With DFT-PBEsol, we obtain for Sc2Mo2C3 (space group P-1) a density of states within about 0.4 eV of the Fermi energy of 0.385 states/eV per atom. With HSE06+D3(BJ), we obtain for a neutral Te vacancy defect (site 2 of 3) in TiPtSTe3 (space group P3m1) (simulation box of 24 atoms) a density of states within about 0.4 eV of the Fermi energy of 0.311 states/eV per atom, a spin polarisation in the vicinity of the Fermi level of 34.64 %, a total spin magnetic moment of the cell of 0.544 Bohr magnetons and a highest spin magnetic moment among all atomic sites of 0.421 Bohr magnetons. Calculations on B on the N site (next to 3 Hf, 2 Ti and 1 Zr) in Hf5ZrTi2N4 (space group P1) (substituted fraction x = 1/12) with r2SCAN+D3(BJ) yield a density of states within about 0.4 eV of the Fermi energy of 0.425 states/eV per atom. With DFT-PBEsol, we obtain for ScPd6Ge2 (space group P-62m) a density of states within about 0.4 eV of the Fermi energy of 0.335 states/eV per atom, a shear modulus (VRH average) of 45.58 GPa, an E_Hill of 125.0 GPa, an elastic constant C11 of 243.2 GPa, an elastic constant C12 of 154.8 GPa and an elastic constant C13 of 132.2 GPa. Calculations on Sn on the As site in In2GaP2As (space group P-3m1) (substituted fraction x = 1/4) with DFT-r2SCAN yield a density of states within about 0.4 eV of the Fermi energy of 0.382 states/eV per atom. Calculations on La4BiAs2Te (space group P2/m) with DFT (LDA) yield a density of states within about 0.4 eV of the Fermi energy of 0.313 states/eV per atom. Calculations on a neutral Cu vacancy defect (next to 6 Cu, 5 La and 1 Zn) in La3Cu8Zn (space group P3m1) (simulation box of 36 atoms) with r2SCAN+SOC yield a density of states within about 0.4 eV of the Fermi energy of 0.543 states/eV per atom. With DFT-r2SCAN, we obtain for the neutral N interstitial in HfCo2P2 (space group P-3m1) (simulation box of 30 atoms) a density of states within about 0.4 eV of the Fermi energy of 0.593 states/eV per atom. With r2SCAN+rVV10, we obtain for Mg3Pd12Al (space group P4/mmm) a density of states within about 0.4 eV of the Fermi energy of 0.784 states/eV per atom. Calculations on a neutral Ta vacancy in TaNb2Si2 (space group P4/mbm) (30-atom cell) with r2SCAN+D3(BJ)+SOC yield a density of states within about 0.4 eV of the Fermi energy of 0.401 states/eV per atom. Calculations on Rh2NiAl (space group P4/mmm) with DFT-HSE06 yield a density of states within about 0.4 eV of the Fermi energy of 0.601 states/eV per atom. With TASK, we obtain for CoNiAuCuN (space group Pmmm) a density of states within about 0.4 eV of the Fermi energy of 0.535 states/eV per atom, a spin polarisation in the vicinity of the Fermi level of -59.61 % and a highest spin magnetic moment among all atomic sites of 1.805 Bohr magnetons.